Calculated properties

## Al2SrH2 (P-3m1), lattice fixed to that of SrGa2H2
r2SCAN results
remark: doubtful
phonon-limited resistivity at 300 K: 25.5 μΩ cm

## CoFe3Ca2Si4 (C222)
r2SCAN results
remark: doubtful
formation energy: -0.37 eV per atom